Computed values

| compound | case | theory | remark | result |
|---|---|---|---|---|
| cluster of 4 indium atoms on the bare (001) face of C54 TiSi<sub>2</sub> | minimum-energy piled-up or vertical arrangement | r2SCAN+rVV10 | the thin slab distorts; the surface is metastable, as it has a lower form | shortest In-In bond length in the cluster 2.87 Å; shortest bond length to surface Si 2.64 Å; net Bader charge of the cluster -0.04 e; sum of the Hirshfeld spin moments of the cluster atoms 0.0 μB; cluster/support interaction energy with the isolated cluster kept at its adsorbed geometry (positive for attraction) 5.75 eV |
| a 2-atom In cluster on β-Si3N4(10-10) with 4.5 NH2 and 4.5 NH per nm² | lowest flat-lying form | r2SCAN+rVV10 | - | shortest In-In bond length in the cluster 2.95 Å; shortest bond length to surface N 2.57 Å; net Bader charge of the cluster 0.04 e; sum of the Hirshfeld spin moments of the cluster atoms 1.6 μB; cluster/support interaction energy with the isolated cluster kept at its adsorbed geometry (positive for attraction) 1.17 eV |
| a 5-atom In cluster on bare InP(110) | lowest heaped or upright form | r2SCAN+rVV10 | - | shortest In-In bond length in the cluster 2.87 Å; shortest bond length to surface P 2.67 Å; net Bader charge of the cluster 1.20 e; sum of the Hirshfeld spin moments of the cluster atoms 0.4 μB; cluster/support interaction energy with the isolated cluster kept at its adsorbed geometry (positive for attraction) 5.69 eV |